Crystal & Symmetry & Method & Shear modulus (Hill average) [GPa] & Young's modulus (Hill average) [GPa] & Elastic constant C11 [GPa] & Elastic constant C12 [GPa] & Elastic constant C13 [GPa] \\
\hline
In$_{2}$O$_{5}$Zn$_{2}$ & P$\bar{3}$m1 & rev-vdW-DF2 & 24.12 & 65.63 & 193.8 & 139.2 & 31.97 \\